First-principles data

According to DFT (r2SCAN), (100) cleavage through a layer of substitutional Se on Cu sites in cubic copper [Fm-3m, no. 225] (selenium sheet concentration 3.92/nm², equivalent to 1 in every 4 primitive planar cells, neutral supercell, split at an interlayer distance of 1.79 Å) (remark: this method missed its lab check) has a change in the relaxed work of separation per Se atom (its segregation energy from the crystal to the new surface, negative if it embrittles) of -1.86 eV and a relative change in the relaxed work of separation (from the pure crystal's) of -33.6 %.